Simulation summary

We ran revPBE on Pd<sub>2</sub>SiGe in P2<sub>1</sub> (remark: doubtful: it includes the strain energy of another functional's geometry) and found that its E<sub>form</sub> is -0.35 eV per atom.